Task: estimate the r2SCAN result for rock-salt AlN with 12.5% Ge substitution and 4.17% compensating cation vacancies (both per cation site) (stress-free, one quasi-random Al40Ge6N48 cell) (remark: the same calculation in r2SCAN+rVV10 missed its lab check).
Answer: energy referenced to the wurtzite polymorph 378.8 meV per formula unit

Task: estimate the PBEsol result for N at the coincidence interface of Ru(0001) with TiN(001) (one solute atom per 1.01 nm², matched at 16:11 surface cells, rotated by 4.3°, TiN strained by 3.1% and -0.2%) (remark: the same calculation in r2SCAN missed its lab check; an idealized interface, with no sites tried inside the TiN).
Answer: Rice-Wang strengthening energy per solute atom (positive = strengthening, negative = embrittling), solute remaining on the TiN surface 0.13 eV

Q: What does RPBE//r2SCAN+rVV10 give for the removal of one surface atom as Al(g) on S adsorbed on clean Al(111), coverage 1.2 nm⁻² (0.83 nm² cell) (remark: not checked against measurements; an upper bound)?
A: The energy cost of removal at the easiest site found, with any ligands abstracted from the surface is 3.80 eV.

Task: estimate the LAK on r2SCAN geometries result for a Ga atom (bonded to 4 O; 2.31 Å from the defect) at interstitial H (charge +1; as a hydroxyl; nearest metals Ga at 2.3 Å, Ga at 2.6 Å, In at 2.8 Å, In at 3.1 Å and In at 3.1 Å) in InGaZnO4 quenched into the amorphous state at 3 K ps⁻¹ (remark: such values missed their lab check; a learned potential made the glass).
Answer: ⁷¹Ga quadrupolar coupling constant C_Q -22.6 MHz

Q: What does r2SCAN-D4//ωB97X-D3(BJ) give for the O-loss channel forming AsOBr⁻ in DEA to gaseous AsO2Br (remark: not checked against measurements)?
A: The thermochemical onset at 0 K is 1.12 eV.

Q: What does r2SCAN-D4//ωB97X-D3(BJ) give for the gas-phase dissociation SiMe(OSiH3) → SiMe + SiH3O (remark: not checked against measurements)?
A: The bond dissociation energy at 0 K is 5.14 eV.

Q: What does rev-vdW-DF2 give for Ni(iPr-amd)2 adsorbed on Ni/Si-terminated NiSi(111) precovered with 2.6 Si per nm² (1.54 nm² cell, iPr-amd: N,N'-diisopropylacetamidinate) (remark: the surface itself rearranges; the layer rearranges into a higher form than its reference, and a lower one may exist)?
A: The q_ads (Bader) is -1.26 e, the adsorbate-induced work function change is -1.34 eV and the highest unscaled harmonic adsorbate frequency ω_max is 3119 cm^-1.

Task: estimate the LC-ωPBE-D3(BJ)/SMD//B3LYP-D4 with no outer waters and a literature proton hydration energy result for the ionization equilibrium [CrF2(H2O)4]⁺ ⇌ H⁺ + [CrF2(OH)(H2O)3] in aqueous media (remark: the same calculation in ωB97M-V/SMD missed its lab check; the method's mean absolute error on like measurements is 4.1 log units).
Answer: acidity constant pK_a at 25 °C 6.0

Q: What does B2GP-PLYP-D3(BJ)//ωB97X-D3(BJ) give for the gas-phase dissociative electron attachment e⁻ + InMe2(NHMe) → InMe2 + NHMe⁻ (remark: not checked against measurements)?
A: The thermochemical onset at 0 K is 2.58 eV.

Q: What does a collision-limit estimate on CCSD(T)//PBE0-D3(BJ) with Lindemann falloff give for the gas-phase reaction Al(N(CH3)2)2I → Al(N(CH3)2)(CH3N)I + CH3 (remark: not checked against measurements)?
A: The lg(k_upper / s⁻¹) at 300 °C, 100 Pa of N2 is -13.2.

Q: What does LAK give for Sr2Pd2Al (space group Fdd2) (r2SCAN structure, axes c < a < b)?
A: The specific Sharvin conductance, (111) plane is 0.217 ×10¹⁵ S/m².

Q: What does r2SCAN+rVV10 give for an m-ZrO2 (-101) slab in vacuum (P21/c, 8 cation layers) (1×2 cell, bare) (remark: not checked against measurements)?
A: The surface stress along the 5.23 Å cell edge (tensile positive) is -3.53 N/m, the τ_⊥ (surface stress normal to the 5.23 Å cell edge, tension positive) is 1.67 N/m and the absolute shear surface stress along the 5.23 Å lattice vector is 0.00 N/m.

Task: estimate the scalar-relativistic r2SCAN result for an isolated pair of neutral Hg atoms (lowest electronic state found, relative to the separate atoms) (remark: not checked against measurements).
Answer: energy relative to the separated atoms at R = 1.6 Å 33.34 eV, energy relative to the separated atoms at R = 1.8 Å 14.39 eV, energy relative to the separated atoms at R = 2 Å 6.110 eV, energy relative to the separated atoms at R = 2.2 Å 2.520 eV, energy relative to the separated atoms at R = 2.4 Å 0.979 eV and energy relative to the separated atoms at R = 2.6 Å 0.327 eV

Q: What does RPBE//r2SCAN+rVV10 give for the reaction 1/2 F2(g) → F(surface) on F-covered InP(110) at a coverage of 16.3 F atoms/nm², starting from the clean surface (1.47 nm² cell) (remark: r2SCAN+rVV10 missed its lab check on metals; a rebuilt layer, which a real surface needn't reach)?
A: The coverage-averaged reaction energy, 0 → this coverage is -3.04 eV and the mean differential reaction energy over the coverage step from 12.2 per nm² to this coverage is -3.12 eV.

Q: What does HSE06//r2SCAN+rVV10 give for the removal of one surface atom as H2O(g) on initially clean rutile SnO2(110) with 4.7 adsorbed HCl molecules per nm² (1.29 nm² cell) (remark: not checked against measurements; an upper bound; sensitive to the slab's thickness)?
A: The energy cost of removal at the easiest site found, with any ligands abstracted from the surface is 1.60 eV.

Task: estimate the r2SCAN+rVV10 result for the polar Pca2₁ phase of HfO2 with 6.25 cat.% Dy and compensating vacancies on 1.56% of O sites (stress-free, one quasi-random Hf30Dy2O63 cell, lowest unconstrained path found for polarization reversal in 32 formula units) (remark: not checked against measurements).
Answer: activation barrier for ferroelectric switching 50.4 meV per formula unit